When Ge on Al's site next to interstitial H in wurtzite AlN (P63mc) (charge -1, spin 1/2, about Cs symmetry, nucleus: Al with 4 N at 1.84 to 1.91 Å, 3.3 Å from the atom with the most spin, mean of 2 alike) is calculated with DD-PBE0 on HSE06 geometries (remark: this charge is never the stable one), the quadrupole coupling eQVzz/h of ²⁷Al is -4.98 MHz and the net spin on the atom (in its Voronoi cell) is 0.003 electrons.